Calculations on hexagonal boron nitride (-1% biaxial strain parallel to (0001)) with r2SCAN yield a computed electronic band gap of 4.2 eV. Experimentally, unstrained BN (hexagonal, P63/mmc) has a band gap of 6.4 eV (approximate).
With PBEsol, we obtain for Li2TaNbS6 in R3 (remark: doubtful) a CBM effective mass of 0.32 m_e.